Within PET-OMat-S (machine-learned potential), TaVIr2O8 (Immm) (+0.5% biaxial strain in the (001) plane) is found to have a V/N of 11 A^3/atom.